Simulation summary

PET-OMat-S (machine-learned potential) gives HfIrIn5 [P4/mmm] an incompressibility of 84 GPa.

r2SCAN+D3(BJ) gives C5H7N11O6 [P-1] (at 0.5 GPa) (remark: without LO-TO splitting) a top zone-centre optical mode of 3553 cm-1.

r2SCAN predicts that 2H-BaNiO3 [P63/mmc] (-1% biaxial strain in the (11-20) plane) has a calculated smallest valence-to-conduction band gap at the same k-point of 1.622 eV.

HSE06 predicts that orthorhombic IrIn2 [Fddd] (-1.5% uniaxial strain along [100]) has a calculated band gap of 0.00 eV.